{"compound": "isolated Zr atom on substrate-free 1T-PtSe2 single layer with a cross-layer Se vacancy pair on nearest-neighbour top and bottom sites", "system": "at the highest point of the minimum-energy path through the sheet", "method": "r²SCAN+rVV10", "energy penalty for distorting the sheet [eV]": 3.38}
{"compound": "bare Ru(0001)", "system": "band of the C-C stretch of CH bonded to two C and Ru (mixed with the bend of CH bonded to two C and Ru; the highest in wavenumber of 4 such; one mode per cell) at the reacting site after the step C5H5* → C5H4* + H* (earlier: Cp is adsorbed alone), 1.0 nm² cell", "method": "GGA-PBEsol", "remark": "such values missed their lab check in r2SCAN+rVV10; the product may have lower forms", "harmonic frequency ω [cm⁻¹]": 1341}
{"compound": "Si0.5Ge0.5(100) with Si–Ge heterodimers capped by OH at Si and H at Ge, on alternate sides of the row", "system": "etch step (*GeH)(*Si)2Si(OH) + HCl(g) → (*GeH)(*Si)SiCl(OH) + *SiH (HCl breaking the Si-Si back bond), site Si initially bonded to O (1.66 Å), Si (2.35 Å), Si (2.37 Å) and Ge (2.47 Å), 1.22 nm² cell", "method": "r²SCAN+rVV10", "remark": "this method missed its lab check on barriers; a lower path may exist; one random arrangement of the alloy", "forward activation barrier starting from the adsorbed reactant [eV]": 1.49, "transition-state energy relative to the separated reactants [eV]": 1.02, "barrier height for the reverse reaction [eV]": 1.69}
{"compound": "bare (101) surface of anatase TiO2", "system": "ordered monolayer of the carboxylic acid C7H5F9O2 (R-COOH → RCOO* + H*, R = 1H,1H,2H,2H-perfluorohexyl, H* on a surface anion)", "method": "BEEF-vdW on rev-vdW-DF2 geometries", "remark": "this kind of calculation missed its lab check", "molecular areal density of lowest energy per molecule (candidates 2.07, 2.58 and 3.45) [molecules/nm²]": 2.58}
{"compound": "silicon-I", "system": "Pt_Si–Sn_Si complex, charge -1, spin 1/2, about C1 symmetry, nucleus: Pt with 3 Si at 2.31 Å and 1 Sn at 2.56 Å, part of the defect and with the most spin", "method": "DD-PBE0 on HSE06 geometries", "remark": "transition-metal guests' couplings missed their lab check; sensitive to the k-mesh; much of the isotropic part may be the PAW potential's error; rough, as it's sensitive to the k-mesh; the orbital term is left out, and may be large", "average of the three principal values of the ¹⁹⁵Pt hyperfine tensor [MHz]": -183}
{"compound": "surface-hydroxylated (0001) α-Al2O3 (areal density of bridging OH = 15.3 nm⁻²)", "system": "Al atom (in C6H14AlO2; bonded to 2 O, and to 3 O of the surface) of the adsorbed product of the step O-H* + Al(OiPr)3 → O-Al(OiPr)2* + iPrOH, 0.73 nm⁻² coverage", "method": "r²SCAN ΔSCF on r²SCAN+rVV10 geometries", "remark": "its lab check passed, but had no case like this; its calibration, in a metal, may not carry over; the product may have lower forms", "Al 2p3/2 binding energy (referenced to the vacuum level of the adsorbate-free surface, calibrated to one measured line) [eV]": 77.89}
{"compound": "monoclinic ZrO2", "space_group": "P21/c", "system": "Al on Zr's site next to Cl on O's site, charge -1, spin 1/2, on the O site with 3 Zr at a mean 2.09 Å, about C1 symmetry, nucleus: Zr with 7 O at 2.05 to 2.30 Å, 3.29 Å from the atom with the most spin", "method": "PBEsol on HSE06 geometries", "remark": "not checked against measurements", "⁹¹Zr quadrupole coupling constant CQ [MHz]": -21.0}
{"compound": "zinc-blende GaP", "space_group": "F-43m", "system": "Si on Ga's site next to a vacancy of Ga, charge -2, Cs symmetry, local vibrational mode: the 2nd highest of 4", "method": "r²SCAN", "fraction of the mode's kinetic energy localized on the defect's Si atom": 0.52, "mode KE fraction on one P (2.30 Å from defect Si)": 0.21, "mode KE fraction on one P at 2.31 Å from defect Si (higher of 2 values)": 0.10, "kinetic energy fraction of the mode localized on the smaller contributor of the 2 P neighbors at 2.31 Å from the defect Si": 0.10, "vibration angle of the defect's Si atom from a ⟨100⟩ direction [degrees]": 19}
{"compound": "HfO2 (polar orthorhombic Pca2₁) doped with Cr on 12.5% of the cation sublattice and charge-balanced by vacancies on 3.12% of O sites", "system": "stress-free, one SQS (Hf28Cr4O62), homogeneous switching, polar layers become spacers and spacers become polar", "method": "HSE06 on r²SCAN+rVV10 geometries", "remark": "another path to the same state is lower", "computed electronic band gap (at the transition state) [eV]": 3.12}
{"compound": "a free-standing (110) film of 6 cation layers cut from rutile (P42/mnm) SnO2", "system": "2×1 cell, bare, doped with 1 Ti for Sn per 43 Å² cell, dopants in the outermost cation layer", "method": "one-shot HSE06 on r²SCAN+rVV10 orbitals and geometries", "remark": "not checked against measurements; the k-mesh can miss a band edge", "ionization energy (IE) on the side nearer the dopant atoms [eV]": 8.05, "far-side ionization potential (IP) [eV]": 8.64, "χ (dopant-side surface) [eV]": 5.65, "EA (far face) [eV]": 6.25, "computed electronic band gap (counting any surface states) [eV]": 2.39}
{"compound": "fluorinated m-HfO2(-111) slab with F coverage of 18.3 nm⁻²", "system": "one impact of a neutral 25 eV Ar atom, incident at 55° from the normal, on a line that passes 1.85 Å from F 1.2 Å above the top and 0.91 Å from F 0.9 Å above the top, slab at 0 K, at the moment of the greatest force on the projectile", "method": "r²SCAN molecular dynamics", "remark": "the total energy wasn't well conserved; one trajectory, not a mean", "projectile kinetic energy [eV]": 7.55}
{"compound": "wurtzite GaN", "space_group": "P63mc", "system": "Cd on Ga's site next to In on Ga's site, charge +1, spin 1, about C1 symmetry, nucleus: Ga with 4 N at 1.93 to 1.94 Å, 3.89 Å from the atom with the most spin", "method": "DD-PBE0 on HSE06 geometries", "remark": "the isotropic part lacks core polarization", "isotropic hyperfine parameter a(⁶⁹Ga) [MHz]": -38.2, "dipolar hyperfine coupling T(⁶⁹Ga) (A∥ = A_iso + 2T) [MHz]": 0.85}